First-principles data

| formula | space group | case | functional | remark | enthalpy of formation [eV/atom] | observed |
|---|---|---|---|---|---|---|
| VMo2Si3C6 | P3m1 | - | DFT-PBEsol | - | 0.07 | - |
| In3Al2PSb4 | C2 | - | DFT-PBEsol | - | -0.13 | - |
| Mg2Pb3GeSn2Se8 | C2/m | - | DFT-r2SCAN | - | -0.67 | - |
| K2CdGeSe3S | P2 | - | PET-OMat-S (machine-learned potential) | - | -0.81 | - |
| Y3Ni2Hg3 | P-62m | - | MACE-MPA-0 (machine-learned potential) | - | -0.46 | - |
| Hf7P3 | P63mc | - | r2SCAN+SOC | doubtful: it includes the strain energy of another functional's geometry | -0.91 | - |
| CClN | R3m | - | RPA@r2SCAN | - | 0.36 | - |
| Cd2AsN3 | Cmc21 | - | MACE-MPA-0 (machine-learned potential) | - | 0.31 | - |
| Sb4SSeTe4 | Cm | - | rVV10 | - | -0.16 | - |
| A15 V3Sn | - | - | r2SCAN+rVV10 | - | -0.13 | formation enthalpy -66.9 kJ/mol (cubic, 298 K) |
| Mo3S2Se4 | P3m1 | - | r2SCAN+D3(BJ) | - | -0.83 | - |
| C2H8ClNOSi | P-1 | - | r2SCAN+D3(BJ) | - | -0.36 | - |
| Ti3NbAl2N2 | P3m1 | - | PET-MAD-S 1.6 (machine-learned potential) | - | -1.19 | - |
| InAs7O12 | P1 | - | PBEsol+D3 | doubtful: it includes the strain energy of another functional's geometry | -1.07 | - |
| LaTa2Ge2 | I4/mmm | - | PET-OMAD-S (machine-learned potential) | - | -0.51 | - |
| K2Sc2As2O | I4/mmm | - | DFT-HSE06 | doubtful: it includes the strain energy of another functional's geometry | -1.67 | - |
| W2CoAl3 | R-3m | - | RPA@r2SCAN | - | -0.20 | - |
| Al3B3P4As2 | P3m1 | - | DFT-r2SCAN | - | -0.25 | - |
| TaRh2B4 | Immm | - | r2SCAN-L | - | -0.47 | - |
| Ag2CrSe2F | Pmmn | spins ferromagnetic | WC | doubtful: it includes the strain energy of another functional's geometry | -0.55 | - |
| Sr2Zn2As3 | C2/m | - | AM05 | doubtful: it includes the strain energy of another functional's geometry | -0.79 | - |
| InGaMgS4 | R3m | - | RPA@r2SCAN | - | -1.04 | - |
| In2Tl2Al3Sb7 | R3m | - | SevenNet-0 (machine-learned potential) | - | -0.07 | - |
| Ti2CoRuSi2 | R3m | - | PET-OMat-S (machine-learned potential) | - | -0.36 | - |